First-principles data

We ran DFT-r2SCAN on interstitially incorporated Ru in amorphous Hf2Si2O5N2 (in charge state +1, mean value across supercells) (remark: not checked against measurements; a learned potential made the glass; a lower path may be missing; an electronic state is unsure) and found that its diffusion barrier for 10 Å of travel starting at the global-minimum site is 2.32 eV.
When interstitially incorporated Y in amorphous Ta2O5 (in charge state +3, mean value across supercells) is calculated with DFT-r2SCAN (remark: not checked against measurements; a learned potential made the glass), the diffusion barrier for 10 Å of travel starting at the global-minimum site is 2.79 eV.
We ran PBEsol on r2SCAN geometries on Ru interstitial in hydrogenated amorphous silicon carbonitride (a-SiCN:H, 39 at.% H) (in charge state 0, mean value across supercells) (remark: not checked against measurements; the glass is a bond-switching model; a lower path may be missing) and found that its diffusion barrier for 10 Å of travel starting at the global-minimum site is 2.95 eV.
When Ca interstitial in a-SiOCN with 11% H (in charge state 0, mean value across supercells) is calculated with r2SCAN+rVV10 on r2SCAN geometries (remark: not checked against measurements; the glass is a bond-switching model), the diffusion barrier for 10 Å of travel starting at the global-minimum site is 2.25 eV.
We ran r2SCAN+rVV10 on r2SCAN geometries on interstitially incorporated Zn in amorphous Na2Si2O5 (in charge state +2, mean value across supercells) (remark: not checked against measurements; a learned potential made the glass; a lower path may be missing) and found that its diffusion barrier for 10 Å of travel starting at the global-minimum site is 1.75 eV.